Simulation summary

r2SCAN+rVV10, quasi-harmonic to first order run on Ga₂GeTe [I4̄2d] finished: mean linear thermal expansion coefficient at 300 K from r2SCAN = 7.9 ppm/°C, mean α_L (r²SCAN, 300–1000 K) = 8.4 ppm/°C, thermodynamic Gruneisen parameter γ_th at T = 300 K from the r2SCAN meta-GGA = 0.87, r2SCAN thermal pressure coefficient at 300 K = 1.31 MPa/K
r2SCAN, quasi-harmonic to first order run on Fe3Co [P4/mmm] finished: mean linear thermal expansion coefficient at 300 K from r2SCAN = 10.3 ppm/°C, mean α_L (r²SCAN, 300–1000 K) = 11.3 ppm/°C, thermodynamic Gruneisen parameter γ_th at T = 300 K from the r2SCAN meta-GGA = 1.78, r2SCAN thermal pressure coefficient at 300 K = 5.83 MPa/K
r2SCAN, quasi-harmonic to first order run on B1 PbTe finished: mean linear thermal expansion coefficient at 300 K from r2SCAN = 25.0 ppm/°C, thermodynamic Gruneisen parameter γ_th at T = 300 K from the r2SCAN meta-GGA = 2.67, r2SCAN thermal pressure coefficient at 300 K = 3.13 MPa/K; vs observed: linear thermal expansion coefficient = 19.8 10⁻⁶/K (298 K), Grüneisen parameter = 2.03 (rocksalt, X-ray diffraction)
r2SCAN, quasi-harmonic to first order run on Ti₃MoGa₂ intermetallic [P3̄m1] finished: mean linear thermal expansion coefficient at 300 K from r2SCAN = 8.3 ppm/°C, mean α_L (r²SCAN, 300–1000 K) = 8.9 ppm/°C, thermodynamic Gruneisen parameter γ_th at T = 300 K from the r2SCAN meta-GGA = 1.52, r2SCAN thermal pressure coefficient at 300 K = 3.74 MPa/K